Simulation summary

* CuAu-I GaAlAs₂: HSEsol static relative permittivity 11